Computed values

DLPNO-CCSD(T)/CBS//B3LYP-D4 plus ωB97M-V/SMD solvation with no outer waters run on aqueous equilibrium [SiO(OH)3]⁻ + HF ⇌ [SiF(OH)4]⁻ (remark: not checked against measurements, and ωB97M-V/SMD's mean absolute error on binding constants is 8.1 log units) finished: log K value for the reaction at 25 °C = 9.0